When a surface O atom (bonded to Si, and to Hf of the adsorbate; level with the adsorbate-free surface's top heavy atom) beside the adsorbed product of the step O-Hf(MeCp)2(OMe)* + O3 → O-Hf(MeCp)(OMe)(MeCpO3)* (earlier: Hf(MeCp)2Me(OMe) binds at O-H and loses Me as CH4) on hydroxylated α-cristobalite SiO2(101) (single silanols, 4.9 OH/nm²) (areal coverage of 0.61 per square nanometer) is calculated with r2SCAN+rVV10 (remark: the product may have lower forms), the bond length O-Si is 1.60 Å and the bond length O-Hf (to the adsorbate) is 1.96 Å.